DFT results

- AgVOF4 (space group P2_1/c, no. 14): r2SCAN + SOC valence-band spin splitting 0.00 meV, valence-band spin-splitting constant 0.00 eV Å, conduction-band spin splitting Δ_c 0.00 meV, spin-splitting coefficient α_CB 0.00 eV Å